1. non-crystalline In-Zn oxide of metal composition In:Zn = 5:1, Zn atom (bonded to 4 O; 3.27 Å from the defect) at interstitial H (charge -1; as H on metal; nearest metals In at 1.9 Å, In at 2.0 Å, In at 2.2 Å, In at 3.2 Å and Zn at 3.3 Å): r2SCAN meta-GGA (remark: such values missed their lab check; a learned potential made the glass; usually not the lowest form at this charge) ⁶⁷Zn quadrupolar coupling constant C_Q -15.5 MHz, electric field gradient asymmetry parameter 0.67
2. HfZrO4 (space group Pc), vacancy of O next to a vacancy of O, an ordered alloy, in its lowest form at each charge: HSE06 hybrid DFT (remark: the supercell may bias an open shell's anisotropy; its two charges lie on unlike sites or axes; a charge isn't stable at this strain; not checked against measurements) thermodynamic transition level ε(+1/0) relative to the valence band maximum under +2% biaxial strain in the (001) plane 3.860 eV